K₂Pt₂In (C2/c, no. 15) / r2SCAN / density ρ 7.19 g/cm3 / energy relative to competing phases 20 meV per atom / cohesive energy of the solid 3.44 eV/atom / total density of states (TDOS) at E_F 0.33 per eV per atom
KCuTiS₃ (Cmcm, no. 63) / PBE / density ρ 3.32 g/cm3 / energy relative to competing phases 21 meV per atom / cohesive energy of the solid 4.25 eV/atom / total density of states (TDOS) at E_F 0.10 per eV per atom
Sr₃Y₂Si₃O₁₂ (Ia3̄d, no. 230) / r2SCAN / density ρ 4.49 g/cm3 / energy relative to competing phases 19 meV per atom / cohesive energy of the solid 6.50 eV/atom
AuScSe₂ (R3̄m, no. 166), NSP calculation / r2SCAN+rVV10 / density ρ 7.72 g/cm3 / cohesive energy of the solid 4.32 eV/atom
MnFeCoAs (Cmcm, no. 63) / r2SCAN / density ρ 7.49 g/cm3 / cohesive energy of the solid 4.07 eV/atom / total density of states (TDOS) at E_F 0.433 per eV per atom
UCo₂Be₂ (I4/mmm, no. 139) / PBE / density ρ 10.03 g/cm3 / energy relative to competing phases 133 meV per atom / cohesive energy of the solid 4.89 eV/atom / total density of states (TDOS) at E_F 0.84 per eV per atom
AgCuGeTe₃ (Cc, no. 9) / r2SCAN+rVV10 / density ρ 6.10 g/cm3 / energy relative to competing phases 15 meV per atom / cohesive energy of the solid 3.21 eV/atom
BaTc₄Sb₁₂ (Im3̄, no. 204) / r2SCAN / density ρ 7.67 g/cm3 / cohesive energy of the solid 3.55 eV/atom / total density of states (TDOS) at E_F 0.72 per eV per atom